TiSi2O6 (space group C2) / rigid-ion Morse (force field) / formation energy referenced to the P3221 phases of SiO2 and TiO2 15.05 meV/atom